Computed values

The band of the Mo-N stretch of NH2 bonded to Mo and N (mixed with the skeletal bend at NH bonded to two Mo and N; one mode per cell) at the reacting site after the step N2H4 → NHNH2* + H* (N2H4 dissociates at a bond to H) on Mo(110)-(2×1)-O surface, 0.5 ML O in threefold hollows (1.1 nm² supercell) was studied in DFT (PBEsol) (remark: not checked against measurements; the product may have lower forms), where its I_IR per cell (E ⊥ surface) equals 0.1 km/mol.
an OH-treated Ga dangling bond (N3 back-bonded) near the SiO₂/GaN interface on the polar faces (0.6 Å inside GaN from interface 1, SiO₂/GaN on the (0001) Ga face) was studied in HISS (remark: one site in one model; the site was built around H, so may be tight; a lower structure may be missing; the passivant also bonds to other atoms; not checked against measurements), where its E_b (positive if bound) relative to an isolated OH radical at fixed charge +1 equals 1.68 eV, its E_b (positive if bound) relative to an isolated OH radical at fixed charge 0 equals 4.60 eV, its E_bind (gas-phase OH radical reference, >0 = bound), E_F at midgap of GaN equals 3.22 eV and its E_b (positive = bound) vs. free OH radical, E_F = E_CBM of GaN equals 4.60 eV.
Within optB88-vdW//rev-vdW-DF2, the reaction AlH2(CH3)* → AlH(CH3)* + H* on Al/Ru-terminated RuAl(110) (remark: the same calculation in rev-vdW-DF2 missed its lab check) is found to have a saddle-point energy with respect to the gaseous reactant of -3.73 eV.
Within r²SCAN+rVV10, the band of the bend of OH bonded to Si (mixed with the motion of the slab's own bonds; one mode per cell) at the reacting site before the step O-HfCl3* + H → O-HfCl2* + HCl (earlier: HfCl4 binds at O-H and loses Cl as HCl) on α-cristobalite SiO₂(101) surface with 4.9 single silanol groups per nm² (1.6 nm² supercell) (remark: not checked against measurements; less sure, as it couples to atoms that were held) is found to have an I_IR per cell (E ⊥ surface) of 37 km/mol.
Within HSE06 on r²SCAN geometries, substitutional Sn on the Ga site at a perfect basal ⟨a⟩ screw dislocation in gallium nitride (GaN) in P6₃mc (Burgers vector 1/3⟨11-20⟩, line along ⟨11-20⟩, core structure: shuffle set, in the middle of a six-membered ring, one defect per 12.7 Å of line) (remark: the same calculation in r2SCAN missed its lab check in Si) is found to have a defect–dislocation interaction energy at defect charge q = +1, with attraction counted as positive of 0.53 eV.
an O dangling bond (backed by one Si) near the interface of SiO2 on Si(111) (model 2) (0.7 Å into the amorphous SiO2 from interface 2, total charge 0, reaction: O-H → bare O + H in a nearby bond) was studied in HISS + transition-state theory with a kT/h prefactor (remark: one path at one site in one model; not checked against measurements), where its base-10 logarithm of the zero-point-corrected forward rate in s⁻¹ at 125 °C equals -24.9, its base-10 logarithm of the zero-point-corrected forward rate in s⁻¹ at 400 °C equals -9.2, its log10 of the ZPE-corrected reverse rate constant in s⁻¹ at 125 °C equals 2.7 and its log10 of the ZPE-corrected reverse rate constant in s⁻¹ at 400 °C equals 7.1.
Within hybrid DFT (HSE06), the Mg_Ga–C_O pair in monoclinic gallium oxide (charge 0, spin 1/2, on the O site with 3 Ga at a mean 1.91 Å and the Ga site with 6 O at a mean 2.00 Å, about C1 symmetry, nucleus: O with 3 Ga at 1.84 to 1.91 Å, 2.94 Å from the atom with the most spin) is found to have a ¹⁷O principal hyperfine coupling constant (smallest in magnitude) of -16.6 MHz, a ¹⁷O A-tensor eigenvalue of intermediate magnitude of -16.8 MHz, a largest-magnitude principal value of the ¹⁷O hyperfine tensor of -29.5 MHz and a core contribution to the ¹⁷O Fermi contact term of 2.99 MHz.
An O atom (bonded to 1 In, 1 Ga and 2 Zn; 2.54 Å from the defect) at an O vacancy with one H 3.9 Å away (charge -1; as H on metal; the missing O was bonded to 1 Ga and 3 Zn; the metals nearest to the vacant site are Ga at 1.6 Å, Zn at 1.6 Å, Ga at 2.0 Å, Ga at 3.2 Å and Ga at 3.3 Å) in amorphous In-Ga-Zn-O (In:Ga:Zn = 1:3:2) was studied in LAK on r²SCAN geometries (remark: such values missed their lab check; a learned potential made the glass; it may ionize in a larger cell; metals trap two of the electrons, and in HSE06 such forms are almost never as stable as charge +1; the sign means little, as η is near 1), where its ¹⁷O quadrupole coupling C_Q (eQV_zz/h) equals -3.20 MHz.
the oxygen interstitial (O_i) in the vicinity of the SiO₂–4H-SiC(11̄00) interface (on the a-SiO₂ side, 0.1 Å from interface 2, bonds to Si: 3 at charge +2, 2 at charge -2) was studied in DFT (r2SCAN) (remark: one site in one model; shallow levels aren't counted; includes a wider rearrangement of the stack; its rebonding leaves an atom further out short of a bond; the defect moves or rebonds away from this site; its depth differs with its charge), where its q(E_F = E_VBM), 4H-SiC equals 2 e and its equilibrium charge state at E_F = E_C in 4H-SiC equals -2 e.
the gas-phase addition Mo((CH3)3CN)2Cl2 + H2 → MoH((CH3)3CNH)((CH3)3CN)Cl2 was studied in r²SCAN-D4//ωB97X-D3(BJ) (remark: not checked against measurements), where its enthalpy barrier at 298 K with respect to the free reactants on the singlet potential energy surface equals 137.1 kJ/mol.
Within harmonic transition-state theory on rev-vdW-DF2, the surface step TaBr_ads → Ta_ads + Br_ads on TaSi₂(101̄2) (Si-terminated) with 3.9 Cl per nm² preadsorbed (1.53 nm² surface supercell) (remark: this method missed its lab check on clean surfaces' barriers; an adsorbed state may be short-lived; only an estimate, as no saddle converged) is found to have a common logarithm of the rate constant of the back reaction in s⁻¹ per site, at 300 °C and unit coverages of 7.4.
Ge on La's site next to Y on La's site in hexagonal La2O3 in P-3m1 (charge 0, spin 1/2, about Cs symmetry, nucleus: O with 1 Ge at 1.92 Å, 2 La at 2.47 Å and 1 Y at 2.51 Å, 1.92 Å from the atom with the most spin) was studied in PBEsol on HSE06 geometries (remark: this charge is never the stable one), where its ¹⁷O isotropic hyperfine coupling constant equals -89.5 MHz, its uniaxial hyperfine constant b of the oxygen-17 nucleus (A∥ = a + 2b) equals -18.9 MHz, its e²qQ/h for ¹⁷O equals -4.43 MHz and its N↑ − N↓ in the atom's Voronoi cell equals 0.136 electrons.
the CH₃F/Ir(100) adsorption system was studied in detailed balance with unit sticking on r²SCAN+rVV10//rev-vdW-DF2 (remark: the same calculation in rev-vdW-DF2 missed its lab check on binding energies), where its log10 k_des (s⁻¹) at 200 °C equals 11.0, its log10 k_des (s⁻¹) at 300 °C equals 11.4 and its log10 k_des (s⁻¹) at 400 °C equals 11.7.
A Ti atom (in Br2Ti; bonded to 2 Br, and to 2 O of the surface) of the adsorbed product of the step O-H* + O-TiBr3* → (O)2TiBr2* + HBr (earlier: TiBr4 binds at O-H and loses Br as HBr) on hydroxylated anatase TiO2(001), with 4.7 terminal OH per nm² (coverage 0.78 per nm²) was studied in PBEsol ΔSCF on r²SCAN+rVV10 geometries (remark: not checked against measurements; the real surface's full reconstruction is left out; the product may have lower forms; less sure for a transition metal in a compound), where its XPS chemical shift of Ti 2p3/2 vs. Ti bonded to 4 Br in TiBr₄(g) equals -1.27 eV.
Y adatom on bare TiN(111), Ti-terminated was studied in transition-state theory on r²SCAN+rVV10 with rev-vdW-DF2's prefactor (remark: this method missed its lab check on barriers; the program warned about an electronic state; the slab's magnetism may be an artefact; only a scale, as the barrier is under 3 kT), where its hopping rate per path in the easiest direction at 25 °C equals 5.1e+10 s⁻¹, its hopping rate per path in the easiest direction at 100 °C equals 9.2e+10 s⁻¹, its hopping rate per path in the easiest direction at 250 °C equals 1.8e+11 s⁻¹ and its hopping rate per path in the easiest direction at 400 °C equals 2.6e+11 s⁻¹.
the ligand redistribution Al(C₂H₅)₂Cl(g) + Zn(C₂H₅)₂(g) → Al(C₂H₅)₃(g) + Zn(C₂H₅)Cl(g) was studied in r²SCAN-D4//ωB97X-D3(BJ) (remark: not checked against measurements; the saddle lies below the separated products), where its enthalpy barrier at 298 K with respect to the free reactants on the singlet potential energy surface equals -14.8 kJ/mol.